Crystal & Symmetry & System & expt. & Theory & Remark & Theoretical band gap Eg [eV] \\
\hline
ReTe2 & P-6m2 & - & - & HSEsol & - & 0.0 \\
CsNbO3 & R3m & - & - & hybrid DFT (HSE06) & - & 4.8 \\
high-temperature hexagonal BaAl2O4 & - & (0001) plane strained biaxially by -2.4% & unstrained BaAl2O4 (P63): band gap = 5.8 eV (approximate) & hybrid DFT (HSE06) & - & 5.8 \\
Zr3TiSb2As2 & P-6m2 & - & - & hybrid DFT (HSE06) & - & 0.0 \\
thortveitite-type In2Si2O7 & - & at 3 gigapascals & - & MGGAC & - & 4.2 \\
HfTi2Ni4Sb4 & Ama2 & using the HfTi2Pt4Sb4 cell parameters & - & hybrid DFT (HSE06) & - & 0.7 \\
CdHgSSe & P3m1 & -2.4% biaxial strain in the (0001) plane, other dimensions held & - & hybrid DFT (HSE06) & - & 0.8 \\
scheelite-type SrMoO4 & - & at 16 gigapascals & - & DSH & - & 6.7 \\
CsCuF6 & R-3 & - & - & PBEsol+SOC & doubtful: the cell may not be fully relaxed & 0.9 \\
PbH4 & C2/c & at 1 GPa & - & r2SCAN+rVV10 & - & 3.8 \\
TaNb2Cr4Mo & Pmmm & - & - & WC & - & 0.0 \\
Ag3InAl2Se6 & I-4 & - & - & HSEsol & - & 1.7 \\
Sr2AgCd & P2_1/m & - & - & hybrid DFT (HSE06) & - & 0.0 \\
AlAsO4 & C222_1 & (001) plane strained biaxially by -1% & - & DFT (LDA) & - & 4.0 \\
HgCd3S3Te & R3m & - & - & mTASK & - & 0.8 \\
ZnAl2O4 spinel & Fd-3m & +3.6% biaxial strain in the (111) plane & - & r2SCANh & - & 4.9 \\